Simulation summary

We ran LAK with a full core hole on r²SCAN geometries on an O atom (neighbours Zn at 1.99 Å (which has 4 O), In at 2.15 Å (5 O), In at 2.15 Å (5 O), In at 2.17 Å (6 O); 2.56 Å from the defect) at an O vacancy (charge 0; the missing O was bonded to 4 In; nearest metals In at 1.8 Å, In at 2.1 Å, In at 2.4 Å, In at 2.6 Å and In at 3.8 Å) in amorphous mixed oxide of indium, gallium and zinc in the atomic proportions 3:1:1 (broadening of 1 eV, energy axis shifted so the ZnO peak matches experiment) (remark: not checked against measurements; a learned potential made the glass) and found that its O K-edge absorption cross section at the 1st of 2 peaks is 0.68 Mb and its X-ray absorption cross-section σ at the 2nd of 2 O K-edge peaks is 0.97 Mb.
When the recoil ejection of ZnCl from the surface of reconstructed amorphous InGaZnO4 with OH, plus 5.2 HCl per nm² (kick away from the surface along its normal, on ZnCl as a whole, 1 Zn-O and 2 Zn-Cl anchoring bonds, Zn 1.47 Å below the topmost atom, 1.16 nm² cell, 0 K) is calculated with r²SCAN molecular dynamics (remark: not checked against measurements; may be off, as the trajectory didn't conserve energy well; a learned potential made the glass; the threshold for a recoil of one of its atoms alone could be quite different), the threshold recoil energy at which the Zn leaves as ZnCl2 is 4.11 eV.
When the reaction Cu(hfac)(cod)(g) + 3/2 [Al(CH3)2Cl]2(g) + 10 H2(g) → CuAl(s) + 2 Al(CH3)3(g) + cod(g) + CH3CCH(g) + C2H4(g) + 3 HCl(g) + 2 H2O(g) + 6 HF(g) (cod: 1,5-cyclooctadiene, hfac: hexafluoroacetylacetonate) is calculated with rev-vdW-DF2 (remark: this method missed its lab check, putting depositions too far uphill), the reaction energy (electronic) is 2.49 eV, the ΔrG at 200 °C, pi = 1 bar for every gas is -0.37 eV, the ΔrG at 300 °C, pi = 1 bar for every gas is -1.17 eV and the ΔrG at 400 °C, pi = 1 bar for every gas is -1.93 eV.
We ran rev-vdW-DF2 on atomic B on the stepped Ir(211) surface (1.4 B atoms per nm², energetically preferred site) and found that its vibrational wavenumber of B in the frozen host (lowest of its three modes) is 411 cm^-1, its B vibrational frequency (second highest of three modes, frozen lattice) is 527 cm^-1 and its frequency ν of the stiffest of the three localized B modes with the host held fixed is 552 cm^-1.